Computed values

r2SCAN+rVV10 gives Cs2PoCl6 [Fm-3m] a theoretical density of 3.99 g/cm^3, a decomposition energy (negative if stable) of -89 meV per atom and an atomisation energy per atom of 3.02 eV/atom. When it is measured, the density is 3.82 g/cm³ (face-centered cubic).
DFT-PBE gives Li2MgAl [Fm-3m] a theoretical density of 1.57 g/cm^3, a decomposition energy (negative if stable) of 35 meV per atom, an atomisation energy per atom of 2.14 eV/atom and a DOS at E_F of 0.32 per eV per atom.
DFT-r2SCAN gives Ga2Co2Ba [I4/mmm] a theoretical density of 6.31 g/cm^3, an atomisation energy per atom of 3.54 eV/atom and a DOS at E_F of 0.143 per eV per atom.
r2SCAN+rVV10 predicts that Pb2GaNbO6 [Cm] has a theoretical density of 8.61 g/cm^3 and an atomisation energy per atom of 5.41 eV/atom.
r2SCAN+rVV10 gives GaCl3 [P21/c] (no spin) a theoretical density of 2.73 g/cm^3 and an atomisation energy per atom of 3.11 eV/atom. In the lab, GaCl3 (phase not stated) shows a density of 2.47 g/cm³ (solid) and a cohesive energy of 2.97 eV per atom (heats of formation).
DFT-PBE gives Pt2IrCeSi2 [Cmmm] a theoretical density of 12.46 g/cm^3, a decomposition energy (negative if stable) of 159 meV per atom, an atomisation energy per atom of 6.16 eV/atom and a DOS at E_F of 1.97 per eV per atom.
r2SCAN+U gives MnCa2TeO6 [R-3] a theoretical density of 4.84 g/cm^3 and a decomposition energy (negative if stable) of 28 meV per atom.
DFT-r2SCAN gives Pb7Tl2Cs6 [P1] a theoretical density of 5.66 g/cm^3, a decomposition energy (negative if stable) of 12 meV per atom and an atomisation energy per atom of 2.19 eV/atom.
DFT-r2SCAN predicts that MoB2O6 [Pmn21] has a theoretical density of 3.28 g/cm^3 and an atomisation energy per atom of 6.20 eV/atom.
DFT-r2SCAN gives PbAuPr [P63/mmc] a theoretical density of 11.25 g/cm^3, a decomposition energy (negative if stable) of 136 meV per atom and a DOS at E_F of 0.28 per eV per atom.
r2SCAN+rVV10 predicts that PtK4Se5 [Pmma] (no spin) has a theoretical density of 4.51 g/cm^3 and an atomisation energy per atom of 3.31 eV/atom.
r2SCAN+rVV10 gives Li4Ca3SnBi2 [I4mm] a theoretical density of 4.64 g/cm^3 and an atomisation energy per atom of 2.93 eV/atom.